Simulation summary

[DFT-r2SCAN] Pb2CdSSe2 (I4mm), (001) biaxial strain, ε = -0.8%: strain energy = 1.517 meV/atom, mean in-plane normal stress in the tension-positive convention = -1.030 GPa
[DFT (LDA)] B2 barium sulfide, at p = 3 GPa: effective mass of electrons = 0.33 m_e
[DFT-HSE06] ZnMoO4 (C2/c): effective mass of electrons = 3.42 m_e
[PET-OMat-S (machine-learned potential)] SrMg2Ag2 (I4/mmm): shear modulus (VRH average) = 14.05 GPa, VRH Young's modulus = 37.44 GPa, second-order elastic constant C11 = 45.99 GPa, second-order elastic constant C12 = 29.59 GPa, second-order elastic constant C13 = 32.63 GPa, second-order elastic constant C33 = 58.37 GPa
[OFR2] TaW2Mo13 (P4/mmm): calculated Eg = 0.00 eV
[MEAM (force field)] L12 TiPd3, (111) biaxial strain, ε = +2.4% (remark: without LO-TO splitting): highest optical phonon frequency at Γ = 266 cm^-1
[DFT-PBEsol] UAu2B2C (I4/mmm): electronic density of states near the Fermi level (within about 0.4 eV) = 1.061 states/eV per atom, maximum local spin moment = 2.038 μB
[DFT-HSE06] Pb4CdTe5 (C2/m), at p = 4.5 GPa: calculated minimum vertical band gap = 1.233 eV